Calculated properties

- Ti₂Al₅ [R-3m]: EAM (force field) shear modulus (VRH average) 21.94 GPa, VRH Young's modulus 59.64 GPa, second-order elastic constant C11 104.8 GPa, second-order elastic constant C12 58.54 GPa, second-order elastic constant C13 49.48 GPa, second-order elastic constant C33 109.2 GPa
- HfMnIr [Imma]: PET-OMat-S (machine-learned potential) shear modulus (VRH average) 77.56 GPa, VRH Young's modulus 204.0 GPa, Hill-averaged Poisson ratio 0.315, longitudinal sound velocity vl (polycrystalline) 4.383 km/s, transverse acoustic velocity vT in polycrystalline form 2.279 km/s, Debye temperature from elastic constants 302.7 K
- TiAg₅ [Cmmm]: SevenNet-l3i5 (machine-learned potential) shear modulus (VRH average) 27.47 GPa, VRH Young's modulus 75.52 GPa, Hill-averaged Poisson ratio 0.374, longitudinal sound velocity vl (polycrystalline) 3.877 km/s, transverse acoustic velocity vT in polycrystalline form 1.737 km/s, Debye temperature from elastic constants 223.2 K
- Al₈GaSi [P1]: PET-OMAD-S (machine-learned potential) (remark: doubtful) shear modulus (VRH average) 26.22 GPa, VRH Young's modulus 70.66 GPa, Hill-averaged Poisson ratio 0.347, longitudinal sound velocity vl (polycrystalline) 5.865 km/s, transverse acoustic velocity vT in polycrystalline form 2.836 km/s, Debye temperature from elastic constants 376.8 K
- TiAl₇ [Fm-3m]: r2SCAN (remark: doubtful) shear modulus (VRH average) 40.04 GPa, VRH Young's modulus 106.2 GPa, second-order elastic constant C44 46.61 GPa, Hill-averaged Poisson ratio 0.326, longitudinal sound velocity vl (polycrystalline) 7.079 km/s, transverse acoustic velocity vT in polycrystalline form 3.596 km/s
- LaMgHfAs₃ [P2₁/m]: PET-MAD-S 1.6 (machine-learned potential) shear modulus (VRH average) 34.36 GPa, VRH Young's modulus 87.58 GPa, Hill-averaged Poisson ratio 0.274, longitudinal sound velocity vl (polycrystalline) 4.075 km/s, transverse acoustic velocity vT in polycrystalline form 2.272 km/s, Debye temperature from elastic constants 262.8 K
- LaNiGa5 [P4/mmm]: SevenNet-0 (machine-learned potential) shear modulus (VRH average) 25.68 GPa, VRH Young's modulus 69.25 GPa, second-order elastic constant C11 111.6 GPa, second-order elastic constant C12 55.79 GPa, second-order elastic constant C13 57.00 GPa, second-order elastic constant C33 123.5 GPa
- GdY₃Ti₄O₁₂ [Pm]: SevenNet-0 (machine-learned potential) (remark: not the ground state) shear modulus (VRH average) 57.64 GPa, VRH Young's modulus 154.9 GPa, Hill-averaged Poisson ratio 0.344, longitudinal sound velocity vl (polycrystalline) 6.536 km/s, transverse acoustic velocity vT in polycrystalline form 3.187 km/s, Debye temperature from elastic constants 468.0 K
- MgRuIrSn [F-43m]: MACE-MPA-0 (machine-learned potential) shear modulus (VRH average) 77.33 GPa, VRH Young's modulus 201.6 GPa, second-order elastic constant C11 252.8 GPa, second-order elastic constant C12 129.7 GPa, second-order elastic constant C44 90.08 GPa, Hill-averaged Poisson ratio 0.303
- TiVCr₂N₄ [Pmmm]: PET-OMat-S (machine-learned potential) shear modulus (VRH average) 118.2 GPa, VRH Young's modulus 305.4 GPa, Hill-averaged Poisson ratio 0.292, longitudinal sound velocity vl (polycrystalline) 8.206 km/s, transverse acoustic velocity vT in polycrystalline form 4.448 km/s, Debye temperature from elastic constants 710.6 K
- CuCr₅Se₈ [F-43m]: MACE-MPA-0 (machine-learned potential) shear modulus (VRH average) 21.69 GPa, VRH Young's modulus 58.79 GPa, second-order elastic constant C11 89.93 GPa, second-order elastic constant C12 56.80 GPa, second-order elastic constant C44 25.97 GPa, Hill-averaged Poisson ratio 0.356
- InGa₃SbAs₃ [P1], lattice fixed to that of InAl₃SbAs₃: r2SCAN shear modulus (VRH average) 37.71 GPa, VRH Young's modulus 93.82 GPa, Hill-averaged Poisson ratio 0.244, longitudinal sound velocity vl (polycrystalline) 4.537 km/s, transverse acoustic velocity vT in polycrystalline form 2.641 km/s
- CrFe3 [P-6m2]: PET-OMat-S (machine-learned potential) shear modulus (VRH average) 95.08 GPa, VRH Young's modulus 242.9 GPa, energy relative to the R-3m phase 65.22 meV per atom, Hill-averaged Poisson ratio 0.277, longitudinal sound velocity vl (polycrystalline) 5.987 km/s, transverse acoustic velocity vT in polycrystalline form 3.323 km/s
- Rh₄AuPb₃ [P4/mmm]: PET-OMat-S (machine-learned potential) shear modulus (VRH average) 24.08 GPa, VRH Young's modulus 67.89 GPa, second-order elastic constant C11 153.6 GPa, second-order elastic constant C12 101.7 GPa, second-order elastic constant C13 115.6 GPa, second-order elastic constant C33 154.7 GPa
- Li₂CaMgBr₆ [R3], lattice fixed to that of Li₂CaMgCl₆: SevenNet-l3i5 (machine-learned potential) shear modulus (VRH average) 16.99 GPa, VRH Young's modulus 46.25 GPa, second-order elastic constant C11 77.42 GPa, second-order elastic constant C12 44.22 GPa, second-order elastic constant C13 45.41 GPa, second-order elastic constant C33 73.73 GPa
- InGa3Al3As7 [R3m], on the lattice of InGa3Al3P7: PET-OMAD-S (machine-learned potential) shear modulus (VRH average) 32.51 GPa, VRH Young's modulus 88.50 GPa, second-order elastic constant C11 156.8 GPa, second-order elastic constant C12 84.17 GPa, second-order elastic constant C13 74.88 GPa, second-order elastic constant C33 173.6 GPa
- InAl₃N₂P₂ [Cmm2]: PET-OMAD-S (machine-learned potential) shear modulus (VRH average) 52.19 GPa, VRH Young's modulus 135.7 GPa, Hill-averaged Poisson ratio 0.300, calculated Vickers hardness (empirical relation) 7.881 GPa, longitudinal sound velocity vl (polycrystalline) 7.008 km/s, transverse acoustic velocity vT in polycrystalline form 3.749 km/s
- Tl₂FeF₅ [P4/mmm]: PET-OMat-S (machine-learned potential) shear modulus (VRH average) 9.47 GPa, VRH Young's modulus 25.20 GPa, highest Gamma-point phonon wavenumber of the calculated cell 517.1 1/cm, Hill-averaged Poisson ratio 0.330, longitudinal sound velocity vl (polycrystalline) 2.547 km/s, transverse acoustic velocity vT in polycrystalline form 1.284 km/s
- In4GaN4Bi [R3m]: SevenNet-0 (machine-learned potential) shear modulus (VRH average) 20.54 GPa, VRH Young's modulus 55.91 GPa, second-order elastic constant C11 113.9 GPa, second-order elastic constant C12 58.05 GPa, second-order elastic constant C13 42.47 GPa, second-order elastic constant C33 95.37 GPa
- TiGaBr₆ [R-3]: SevenNet-l3i5 (machine-learned potential) shear modulus (VRH average) 13.11 GPa, VRH Young's modulus 32.25 GPa, second-order elastic constant C11 32.98 GPa, second-order elastic constant C12 7.23 GPa, second-order elastic constant C13 14.43 GPa, second-order elastic constant C33 46.48 GPa
- CsBe₂I₅ [C2]: PET-OMat-S (machine-learned potential) shear modulus (VRH average) 4.77 GPa, VRH Young's modulus 11.78 GPa, Hill-averaged Poisson ratio 0.234, longitudinal sound velocity vl (polycrystalline) 1.861 km/s, transverse acoustic velocity vT in polycrystalline form 1.096 km/s, Debye temperature from elastic constants 104.8 K
- Cs2CdPb [Cmcm]: r2SCAN shear modulus (VRH average) 4.55 GPa, VRH Young's modulus 12.00 GPa, Hill-averaged Poisson ratio 0.319, longitudinal sound velocity vl (polycrystalline) 1.839 km/s, transverse acoustic velocity vT in polycrystalline form 0.947 km/s
- Cu₃IrIn₈ [Pm-3m]: PET-OMat-S (machine-learned potential) shear modulus (VRH average) 22.76 GPa, VRH Young's modulus 60.60 GPa, second-order elastic constant C11 94.89 GPa, second-order elastic constant C12 42.28 GPa, second-order elastic constant C44 20.67 GPa, Hill-averaged Poisson ratio 0.331
- SrYZn₂Ga₂ [P-3m1]: SevenNet-l3i5 (machine-learned potential) shear modulus (VRH average) 21.52 GPa, VRH Young's modulus 56.34 GPa, second-order elastic constant C11 101.2 GPa, second-order elastic constant C12 42.34 GPa, second-order elastic constant C13 35.52 GPa, second-order elastic constant C33 48.93 GPa